{"compound": "CsPt2Sn(0001) slab", "space_group": "P63/mmc", "method": "DFT (r2SCAN)", "E_surf [J/m^2]": 0.23}
{"compound": "LiHg2Cd8RuS12", "space_group": "P1", "method": "r2SCAN+rVV10", "bulk modulus B_0 [GPa]": 57}
{"compound": "Nb2W2O11", "space_group": "C2/m", "method": "hybrid DFT (HSE06)", "calculated band gap E_g [eV]": 3.25}
{"compound": "Al3RhO6", "space_group": "R3", "system": "(01-12) surface", "method": "DFT (r2SCAN)", "E_surf [J/m^2]": 1.84}
{"compound": "chalcopyrite MgGeAs2", "method": "DFT (r2SCAN)", "mean atomic volume [Å3/atom]": 24.6}
{"compound": "Au3Al8", "space_group": "Cmmm", "system": "(130) surface", "method": "DFT (r2SCAN)", "work function φ [eV]": 4.19}
{"compound": "Mo2Ga3", "space_group": "P4/mbm", "method": "DFT (r2SCAN)", "formation energy from the elements [eV per atom]": 0.12}
{"compound": "chalcopyrite CdSnP2", "space_group": "I-42d", "method": "r2SCAN+rVV10", "bulk modulus B_0 [GPa]": 68}
{"compound": "SrY2Te4", "space_group": "I-42d", "method": "r2SCAN+rVV10", "crystallographic density D_x [g/cc]": 5.99, "ΔE vs. competing phases [meV/atom]": 72, "E_coh [eV per atom]": 4.67}
{"compound": "GdIn3Ga8F36", "space_group": "P3", "method": "hybrid DFT (HSE06)", "calculated band gap E_g [eV]": 7.22}
{"compound": "Ca3LaFe8As8", "space_group": "C2/m", "method": "DFT (r2SCAN)", "bulk modulus B_0 [GPa]": 68}
{"compound": "Sr3ZrGe2O9", "space_group": "P-3m1", "method": "DFT (r2SCAN)", "total magnetic moment per atom [μB per atom]": 0.00}